First-principles data

- gaseous MoCp(OMe), name: (cyclopentadienyl)(methoxo)molybdenum: binary-encounter-Bethe (BEB) theory on Hartree-Fock orbitals with an ωB97M-V threshold (remark: not checked against measurements; Hartree-Fock's electronic state may differ from DFT's) electron-impact ionization rate coefficient (Maxwellian electrons, kT = 2 eV) 1.4e-15 m³/s, electron-impact ionization rate coefficient (Maxwellian electrons, kT = 3 eV) 7.4e-15 m³/s, electron-impact ionization rate coefficient (Maxwellian electrons, kT = 5 eV) 3.6e-14 m³/s, electron-impact ionization rate coefficient (Maxwellian electrons, kT = 10 eV) 1.6e-13 m³/s
- gas-phase reaction SiMe2(NH2)2 → SiMe2(NH2) + NH2: ωB97M-V//PBE0-D3(BJ) (remark: not checked against measurements) bond dissociation enthalpy at 298 K 465.4 kJ/mol, Gibbs energy of reaction at 298 K and 1 bar 416 kJ/mol, Gibbs energy of reaction at 500 K and 1 bar 382 kJ/mol, Gibbs energy of reaction at 700 K and 1 bar 349 kJ/mol
- Cl-passivated Si(110), reaction SiH2(g) + Cl* → SiH2Cl* (insertion in a surface bond) at a surface Si atom, 1.25 nm² cell: r²SCAN+rVV10 (remark: not checked against measurements; a structure isn't fully relaxed; includes the strain of a crowded layer) adsorption energy before reaction (negative if bound) -0.47 eV, reaction energy (from the separated reactants to the product) -2.75 eV
- L12 NbZn3: r2SCAN lattice constant a 3.9013 Å; vs experimental value: a = 3.934 Å (cubic, ordered Cu3Au-type arrangement, X-ray powder diffraction)
- an adlayer of NH on Si/Ti-terminated C54-TiSi2(131) (axes a < b < c), 1.11 nm² cell: rev-vdW-DF2 work function (0.9 per nm²) 4.13 eV, mean Bader charge per adsorbate (0.9 per nm²) -1.34 e, work function (3.6 per nm²) 3.41 eV, mean Bader charge per adsorbate (3.6 per nm²) -1.39 e, work function (5.4 per nm²) 2.95 eV, mean Bader charge per adsorbate (5.4 per nm²) -1.43 e
- interstitial H at the coincidence interface of tetragonal MoSi2(110) with bcc Ta(110), one solute atom per 1.06 nm², matched at 3:7 surface cells, rotated by 24.7°, Ta strained by 1.4% and -3.1%: PBEsol (remark: the same calculation in r2SCAN missed its lab check; an idealized interface, with no sites tried inside the Ta; the conductor would break within itself first) Rice-Wang change in the work of separation per solute atom (negative if embrittling) (solute on the Ta fracture surface) -0.56 eV
- isolated TiO2(001) slab of 8 cation layers cleaved from bulk anatase (I41/amd), bare: r²SCAN+rVV10 (remark: not checked against measurements; these methods wrongly put other TiO2 phases below rutile) energy relative to the bulk rutile (P42/mnm) phase 297.9 meV per cation, energy of the crystal that it was cut from relative to the bulk rutile (P42/mnm) phase -4.3 meV per cation
- single gas-phase pair of neutral Be and Zr atoms, lowest electronic state found: scalar-relativistic r²SCAN energy of the next electron configuration found above the lowest (2 Å apart) 0.39 eV, energy of the next electron configuration found above the lowest (2.2 Å apart) 0.03 eV
- monoclinic HfO2, Ti at an interstitial site, charge -1, spin 1/2, about C1 symmetry, nucleus: Ti with 6 O at 2.05 to 2.64 Å and 3 Hf at 2.51 to 2.79 Å, part of the defect and with the most spin: DD-PBE0 on HSE06 geometries net spin on the atom (in its Voronoi cell) 0.472 electrons
- β-Si3N4(0001) covered with NH2 (6.0 nm⁻²) and NH (6.0 nm⁻²), band of the bend of NH bonded to two Si (mixed with the Si-N stretch of NH2 bonded to Si; the 3rd highest in wavenumber of 3 such; one mode per cell) at the reacting site after the step N-H* + SiMe2(NMe2)2 → N-SiMe2(NMe2)* + HNMe2, 1.5 nm² cell: PBEsol (remark: not checked against measurements; the product may have lower forms) infrared intensity (per cell, field normal to the surface) 4.6 km/mol
- breakup of the free negative ion TaO2(OH)⁻ into TaO(OH)⁻ and O fragments: ωB97M-V//ωB97X-D3(BJ) (remark: not checked against measurements) dissociation energy at 0 K 7.69 eV
- gas-phase electron-impact dissociative ionization Ru(PH3) + e⁻ → PH3⁺ + Ru + 2e⁻: B2GP-PLYP-D3(BJ)//ωB97X-D3(BJ) (remark: not checked against measurements; a species has a lower, rearranged form; an atom's spin-orbit lowering may be too small) thermochemical threshold energy at 0 K 10.93 eV
- Ni substituting for Al at the metastable form of the coincidence interface of NiAl(110) with N-terminated wurtzite AlN(000-1), substituting on the most compressed Al site, one antisite atom per 0.93 nm², matched at 8:11 surface cells, rotated by 12.4°, AlN strained by 3.7% and -2.7%: r2SCAN (remark: not checked against measurements; an idealized interface, with no sites tried inside the AlN; the clean interface may be only metastable) segregation energy from a substitutional site in bulk NiAl (negative if bound) -0.09 eV
- w-AlN, Ga substitutional on Al, charge 0, atom: N with 3 Al at 1.88 to 1.89 Å and 1 Ga at 1.94 Å, 1.9 Å from the defect: HSE06 ΔSCF on r²SCAN geometries (remark: such values missed their lab check) core-level N 1s binding-energy shift (relative to the perfect crystal) 0.05 eV
- hydrogen interstitial near the interface between monoclinic HfO2(001) and amorphous SiO2, 0.9 Å into the amorphous SiO2 from interface 1, bonded to 1 O at charge +1, bonded to 1 Si at charge -1, Fermi level at the VBM of monoclinic HfO2, against H2 molecules: r2SCAN (remark: one site in one model; not checked against measurements) formation energy (charge +1) -2.83 eV, formation energy (charge -1) 4.13 eV
- monoclinic (P21/c) ZrO2 with Ti on 6.25% of the cation sites, clamped to the polar phase's (001) plane at -2% biaxial strain, in its own lowest orientation, one quasi-random Zr30Ti2O64 cell: HSE06 on r²SCAN+rVV10 geometries (remark: not checked against measurements) energy relative to the polar Pca21 film -54.4 meV per formula unit
- amorphous In-Ga-Zn oxide (In:Ga:Zn = 4:1:1), O atom (bonded to 3 In and 1 Zn; 3.56 Å from the defect) at interstitial H (charge -1; as a hydroxyl; nearest metals In at 2.5 Å, Zn at 2.6 Å, In at 2.7 Å, In at 2.7 Å and In at 3.0 Å): LAK on r²SCAN geometries (remark: such values missed their lab check; a learned potential made the glass; it may ionize in a larger cell; metals trap two of the electrons, and in HSE06 such forms are almost never as stable as charge +1) quadrupole coupling C_Q of ¹⁷O -1.13 MHz
- gas-phase negative ion formation via e⁻ + PH2I → PH2 + I⁻: ωB97M-V//ωB97X-D3(BJ) (remark: not checked against measurements) thermochemical threshold energy at 0 K -0.83 eV
- Si(NH2)F2-NH2 + H3O⁺ acid hydrolysis reaction in water (Si–N cleavage, silicon nitride cluster model), 3 further explicit waters, etchant at 1 mol/L, associative path: ωB97M-V/C-PCM//B3LYP-D4 (remark: this method missed its lab check) Gibbs energy of the fourth transition state relative to the separated reactants (Si-O forms, 25 °C) -51.1 kJ/mol, Gibbs energy of the fifth intermediate relative to the separated reactants (adduct, 25 °C) -79.7 kJ/mol, Gibbs energy of the fifth transition state relative to the separated reactants (Si-N breaks and H transfer, 25 °C) -12.3 kJ/mol, Gibbs energy of the product complex relative to the separated reactants (25 °C) -123.2 kJ/mol
- ZrSiO4 (space group I41/amd), vacancy of Zr, charge +1, spin 1/2, about C1 symmetry, nucleus: O with 1 Si at 1.63 Å and 2 Zr at 2.11 to 2.32 Å, 2.77 Å from the atom with the most spin: HSE06 (remark: the state is in doubt) isotropic ¹⁷O hyperfine coupling a -5.70 MHz, axial ¹⁷O hyperfine coupling b (A∥ = a + 2b) -5.19 MHz, net spin on the atom (in its Voronoi cell) 0.027 electrons, net s spin on the atom (in its PAW sphere) 0.001 electrons, net p spin on the atom (in its PAW sphere) 0.025 electrons
- defect complex V_O + 2 H near the heterointerface of an amorphous SiO2 film on amorphous InGaZnO4, 0.8 Å into the amorphous InGaZnO4 from interface 1: TASK (remark: one site in one model; the passivant doesn't stay bonded at the defect; includes a wider rearrangement of the stack; an unsure charge correction; its depth differs with its charge; the same calculation in HSE06 missed its lab check) transition level above valence band of amorphous InGaZnO4 (+4/+2) 1.58 eV
- gas-phase dissociation Mo(NtBu)2Me → Mo(NtBu)Me + NtBu: B2GP-PLYP-D3(BJ)//ωB97X-D3(BJ) (remark: not checked against measurements; the double hybrid and the other functionals disagree) bond dissociation energy at 0 K 5.34 eV
- In on Ge's site in free-standing monolayer GeSe (puckered): HSE06 (remark: a lower bound, as the guest's own compounds aren't counted; not checked against measurements) formation energy when neutral (Ge-rich, with In from solid In) 0.00 eV, formation energy when neutral (Se-rich, with In from solid In) -0.36 eV
- aqueous-phase attack of the HF2⁻ ion that cleaves the Si–N bond of SiF3-NHSiH3 (a cluster representing silicon nitride), 3 further explicit waters, etchant at 1 mol/L, associative path: LC-ωPBE-D3(BJ)/SMD//B3LYP-D4 (remark: this method missed its lab check) Gibbs energy of the product complex relative to the separated reactants (25 °C) -73.6 kJ/mol
- Al3N4Y (space group Cm), S substitutional on N, an ordered alloy, on the 2a site with 4 Al neighbours at a mean 2.02 Å, in the growth that favours it most, with chemical potentials relative to the elements of -3.52 eV for S and -2.89 eV for N: r²SCAN with HSE06 band edges + a hydrogenic model with r²SCAN's band mass (remark: the host itself is unstable; the chemical potentials are unsure; not converged with the cell's size; not checked against measurements) formation energy with Fermi level at valence band top (charge 0) 1.27 eV
- SiO2(0001) (α-quartz, 9.7 geminal silanols/nm²): PBEsol ΔSCF on r²SCAN+rVV10 geometries (remark: its lab check passed, but had no case like this) core-level Si 2p3/2 binding energy (interior line, about 5 Å deep, from the vacuum level, calibrated to one measured line) 108.44 eV, core-level O 1s binding energy (interior line, about 5 Å deep, from the vacuum level, calibrated to one measured line) 537.98 eV
- reaction Ta(HN(CH3)2)(N(CH3)2)4N* → Ta(N(CH3)2)4N* + HN(CH3)2* on N-terminated ε-TaN(10-11): harmonic transition-state theory on optB88-vdW//rev-vdW-DF2 (remark: the same calculation in rev-vdW-DF2 missed its lab check on barriers) log10 of the forward rate constant in s⁻¹ (200 °C) 9.7, log10 of the forward rate constant in s⁻¹ (300 °C) 10.1, log10 of the forward rate constant in s⁻¹ (400 °C) 10.4, log10 of the backward rate constant in s⁻¹ (300 °C, per site at unit coverages) -14.4
- Nb(110) with 3.3 F per nm² on its terrace, etch step *NbO + *F → NbOF(g) (the Nb is an adatom, and takes F from the terrace), 1.23 nm² cell: r²SCAN+rVV10 (remark: not checked against measurements; the open-shell product is less sure) overall barrier (largest rise from any state to a later one, desorption included) 5.27 eV
- gas-phase reaction Hf(CH3O)3Cp + HOSiH2OSiH2OH → Hf(OSiH2OSiH2OH)(CH3O)3 + CpH, second reactant: a molecular model of a pair of neighbouring silanols; surface modeled: silica: ωB97X-D3(BJ) (remark: the new group bends back onto the metal, which a surface may not allow) Hf-O distance (new bond in the first product) 2.00 Å, Hf-O Mayer bond order (new bond in the first product) 0.86, Hirshfeld charge on the Hf in the first product 0.84 e
- β-Ga2O3 (C2/m) containing Ti_Ga defects at 9.5×10²⁰ cm⁻³ (2.5% of all Ga sites), periodic array of neutral dopants, site beside 6 O, at the undoped r2SCAN lattice, no spin-orbit coupling: LAK on r²SCAN geometries (remark: not checked against measurements; dopant states pin the Fermi level, so the carrier count is an estimate) shift of the valence band edge on doping (aligned at the host's cores) -0.013 eV, spectral weight kept by the valence band edge 99 %, share of the valence band edge on Ti 0.1 %, spin splitting of the valence band edge (minority minus majority) -0.001 eV, shift of the conduction band edge on doping (aligned at the host's cores) 0.068 eV, spectral weight kept by the conduction band edge 85 %
- amorphous In-Ga-O with In:Ga = 1:5, Ga atom (bonded to 4 O at 1.84 to 1.89 Å), defect-free, quenched sample 2: HSE06 on r²SCAN geometries (remark: such values missed their lab check; a learned potential made the glass) quadrupole coupling C_Q of ⁷¹Ga -14.7 MHz
- Cu4KS3 (space group P4/mmm), r2SCAN structure: LAK + Boltzmann transport with a constant mean free path (remark: the same calculation in r2SCAN missed its lab check; so anisotropic that a polycrystal's value can lie far from the mean) ordinary weak-field Hall coefficient at 295 K (negative if electron-like) (field along a) 11.4 ×10⁻¹⁰ m³/C, ordinary weak-field Hall coefficient at 295 K (negative if electron-like) (field along c) 6.80 ×10⁻¹⁰ m³/C, ordinary weak-field Hall coefficient at 295 K (negative if electron-like) (averaged over directions) 9.87 ×10⁻¹⁰ m³/C